First-principles data

formula  system  theory  remark  core-level Ga 2p binding-energy shift (relative to its element's mean in the defect-free film) [eV]
low-density amorphous InGaZnO4 (5.53 g/cm³)  Ga atom (neighbours O at 1.81, 1.84, 1.86 and 1.89 Å; nearest metal Zn at 3.12 Å), defect-free, quenched sample 8  r²SCAN ΔSCF  not checked against measurements; a learned potential made the glass  0.29